Crystal  Case  Functional  Smallest-magnitude principal component of the carbon-13 HFC tensor [MHz]  A(¹³C) principal value (second largest in magnitude) [MHz]  Largest-magnitude principal value of the ¹³C hyperfine tensor [MHz]  Core polarisation term of the ¹³C isotropic HFCC [MHz]
cubic diamond (C)  arsenic–beryllium complex (As_C–Be_C), charge 0, spin 1/2, about C3v symmetry, nucleus: C with 4 C at 1.53 to 1.56 Å, 3.73 Å from the atom with the most spin, mean of 3 alike  HSE06 hybrid DFT  7.69  8.12  19.1  -3.02